Simulation summary

RuCoPtNi (Pmmm), lattice parameters set to FeCoPtNi values by PBEsol -> average nearest-neighbor distance ⟨dNN⟩ 2.543 Å, ⟨dNN⟩ (Ru site, 12-fold coordination) 2.564 Å
Co3NiGeSi3 (Pm) by MACE-MPA-0 (machine-learned potential) -> average volume per atom 12.1 Å³ per atom
LaFe2BiO6 (R32) by PBEsol -> density of electronic states g(E) within roughly 0.2 eV on either side of the Fermi level 0.568 states/eV per atom, spin polarisation of the electronic states near the Fermi level -66.14 %, largest atomic spin magnetic moment 2.659 μB
NbW3CN3 (P3m1) by PBEsol -> average volume per atom 10.3 Å³ per atom
cubic cadmium fluoride, (001) plane strained biaxially by -3.6% by PBE -> total energy per atom referenced to zero strain 21.02 meV per atom, average in-plane stress (tensile positive) -7.044 GPa
Sc3GaAlN5 (R3m) by MACE-MPA-0 (machine-learned potential) -> average volume per atom 10.5 Å³ per atom
AuCu3Sn4 (C2), +0.5% biaxial strain in the (001) plane by PBE+D3(BJ) -> density of electronic states g(E) within roughly 0.4 eV on either side of the Fermi level 0.333 states/eV per atom
TiYAl2O6 (P4/mmm), P = 20 GPa by LDA -> density of electronic states g(E) within roughly 0.2 eV on either side of the Fermi level 0.301 states/eV per atom, spin polarisation of the electronic states near the Fermi level 87.67 %, largest atomic spin magnetic moment 0.809 μB